gas-phase fragmentation [Ni(CO)2(N2)]⁺ → [Ni(CO)2]⁺ + N2 / ωB97M-V//ωB97X-D3(BJ) (remark: not checked against measurements; far from the other functionals; the double hybrid and the other functionals disagree) / fragmentation energy at 0 K 0.50 eV
amorphous Al2O3 with 7.2 OH per 100 Å² of surface, reaction SiMe2Cl2 → SiMe2Cl* + Cl* (SiMe2Cl2 = dichlorodimethylsilane), 1.11 nm² cell, gas at 10 Pa / transition-state theory on r2SCAN+rVV10 (remark: this method missed its lab check on sticking probabilities; a lower path may exist; a product has no bond to the surface, and might desorb; one patch of a glass that a learned potential made; the product can fall back, so it assumes a further step that takes 1 s; the slab has a lower form; with estimated vibrations) / log₁₀ of the net reaction rate per surface site (s⁻¹) at 150 °C, side reactions ignored -5.0 / log₁₀ of the net reaction rate per surface site (s⁻¹) at 250 °C, side reactions ignored -4.2 / log₁₀ of the net reaction rate per surface site (s⁻¹) at 350 °C, side reactions ignored -3.6 / log₁₀ of the net reaction rate per surface site (s⁻¹) at 450 °C, side reactions ignored -4.0
wurtzite AlN, point defect Re_Al, charge +2, 2 unpaired electrons, no free-carrier scattering, 1e20 defects/cm³, averaged over directions / r2SCAN + T-matrix and Boltzmann transport (remark: this method missed its lab check on dopants that give free carriers; the defect's scattering is probably a little low; leaves out scattering by the defect's spin or reorientation) / relative decrease in lattice thermal conductivity κ_L at 300 K 71 % / additional thermal resistivity at 300 K 7.0 m K/kW
the aqueous cleavage of the Si-N bond of Si(NHSiH3)2F-NHSiH3 (a cluster model of silicon nitride) by HF, 3 further explicit waters, etchant at 1 mol/L, associative path / B3LYP-D4/C-PCM (remark: this method missed its lab check; ωB97M-V's Si-N barriers are far below those from measured etch rates) / Gibbs free energy increase at 25 °C between the two points that define the ωB97M-V barrier 56.7 kJ/mol
Si replacing a host Hf atom at the head-to-tail 90° domain wall lying in the (011) plane of orthorhombic Hf0.5Zr0.5O2 (Pca2_1, No. 29), a twin that exchanges b and c, by the operation (a,c,b), cations ordered in planes that alternate along a, charge 0, defect at (0, 0, 0) of the non-polar parent's cell, one defect per 75 Å² of wall / r2SCAN on r2SCAN+rVV10 geometries (remark: not checked against measurements) / magnitude of ΔE between the domains on either side of the wall 0.001 eV
freestanding corundum-type Ga2O3 (α phase, R-3c) nanosheet with (01-12) faces and a thickness of 8 cation layers, indexed on a 5.0 × 5.0 × 13.4 Å cell, with 1 H2O taken up on each face per 27 Å² cell / PBEsol on r2SCAN+rVV10 geometries (remark: not checked against measurements; sensitive to the arrangement of H) / magnitude of the vacuum-level offset between the two faces 0.00 eV
amorphous Si36N22C28H54 (SiCN:H, [H] = 39 at.%), one triplet O2 molecule, at one cell's lowest site, centred 2.69 Å from the nearest atom of the undisturbed glass, closest contact O to H 2.53 Å / r2SCAN on r2SCAN+rVV10 geometries (remark: not checked against measurements; the glass is a bond-switching model; the search can miss sites where the gas takes an electron or reacts) / solution energy (relative to the free gas, negative if bound) -0.08 eV
one K atom on defect-free freestanding single-layer 1H-MoSe2 / rev-vdW-DF2 on r2SCAN+rVV10 geometries (remark: the same calculation in r2SCAN+rVV10 missed its lab check) / E_ads at the most favorable site, referenced to the isolated atom, positive for binding 1.27 eV / saddle-point energy for passing through, measured from the free-atom limit 6.42 eV